compound; space group; system; theory; remark; result
CaMnNiP2; I-4m2; neutral Mn vacancy, 25-atom cell; HISS; -; density of states within about 0.4 eV of the Fermi level 0.234 states/eV per atom
ordered Ge₀.₈₁₂₅Si₀.₁₈₇₅; Cm; Si-site Mn (site 2 of 3), substitution level 1/12; GGA-PBEsol; -; "lattice constant a 6.900 Å; lattice constant b 3.983 Å; lattice constant c 25.98 Å; mean distance from the doped site to its 4 nearest neighbours 2.398 Å; change in volume per atom 0.100 %"
ordered Cd₂Zr₀.₅Ti₀.₅O₄; P222₁; -; LDA; doubtful: it includes the strain energy of another functional's geometry; formation energy -2.22 eV per atom
Sc8Ru6CoRh; Cmmm; -; PET-OMat-S (machine-learned potential); -; "transverse speed of sound in a polycrystal 2.608 km/s; elastic Debye temperature 342.8 K"
RbK2SbBr6; R3; S substituting for Br (site 2 of 2), 1 in 18; r²SCAN; -; substitution energy 2.25 eV
SrNi6P2; P4/mmm; neutral Ni vacancy (14-fold site), 36-atom cell; GGA-PBEsol; -; "density of states within about 0.4 eV of the Fermi level 1.090 states/eV per atom; largest spin moment on one atom 0.000 μB"
Na3BrI2; I4/mmm; (110) surface, 12.6 Å film; r²SCAN; -; computed smallest direct gap 4.649 eV
Cd2HgSe2Te; Cm; -; GGA-PBEsol; -; lowest optical phonon at the zone centre (negative if imaginary) 26.78 cm⁻¹
ordered CuIn₀.₅Ga₀.₅O₂; P3̄m1; neutral Cu-site vacancy, 32 atoms per supercell, pure elements as reference; GGA-PBEsol; -; formation energy 1.11 eV
FePdNi4; C2/m; -; LDA; -; "density of states within about 0.2 eV of the Fermi level 0.949 states/eV per atom; spin polarisation near the Fermi level -66.10 %; largest spin moment on one atom 2.837 μB"
SnSrGeO₅; C2/c; neutral O self-interstitial, 32 atoms per supercell, pure elements as reference; r²SCAN; doubtful: it includes the strain energy of another functional's geometry; formation energy 1.94 eV
CuCoSr₂P₂; P6̄m2; (112̄0)-oriented surface, film 5.9 angstroms in thickness; r²SCAN; -; "mean distance to the nearest neighbour 2.491 Å; distance between the film's outermost nuclei 4.230 Å; shortest distance between two atoms 2.206 Å"
CrLaS₃; Pnma; (010)-oriented surface, film 3.8 angstroms in thickness; HSEsol; -; electron affinity 4.82 eV
PtPd2Au; R-3m; (10-10) surface, 8.0 Å film; r²SCAN+SOC; doubtful: it includes the strain energy of another functional's geometry; surface energy 1.63 J/m²
MoNbSi; P6̄2m; (101̄0)-oriented surface, film 17.9 angstroms in thickness; r²SCAN; -; density of states within about 0.2 eV of the Fermi level 0.481 states/eV per atom
Th3Sb4; I-43d; neutral Sb vacancy, 28-atom cell, Sb-rich; GGA-PBEsol; doubtful; formation energy 2.73 eV
Al₂Ag₃Sc; P6₃/mmc; Sc-site Hf, substitution level 1/6; r²SCAN; -; density of states within about 0.4 eV of the Fermi level 0.405 states/eV per atom
CuCo₈; I4/mmm; (001)-oriented surface, film 5.2 angstroms in thickness; r²SCAN; -; "mean distance to the nearest neighbour 2.445 Å; distance between the film's outermost nuclei 3.648 Å; shortest distance between two atoms 2.427 Å"
Cr₄MoHf; F4̄3m; neutral Cr-site vacancy, 24 atoms/cell; BEEF-vdW; -; density of states within about 0.4 eV of the Fermi level 1.023 states/eV per atom
Y₃LaCa₄Te₇S; Cm; dopants far apart; rev-vdW-DF2; doubtful: it includes the strain energy of another functional's geometry; interaction energy of the pair (negative for attraction) 0.065 eV
H₂MoO₃Cl₂; Pmn2₁; Mo-site Nb, substitution level 1/4; rev-vdW-DF2; -; substitution energy -0.16 eV
ordered Ta₀.₅Nb₀.₅S₂; Pm; -; PET-OMat-S (machine-learned potential); doubtful: it includes the strain energy of another functional's geometry; energy of mixing from TaS2 and NbS2 in the R3m structure -1.835 meV/atom
PtNbSi; Pnma; (001)-oriented surface, film 3.7 angstroms in thickness; HSE12; -; density of states within about 0.2 eV of the Fermi level 0.384 states/eV per atom
MoRuAl4; Cmmm; (010) surface, 4.2 Å film; GGA-PBEsol; -; surface energy 1.38 J/m²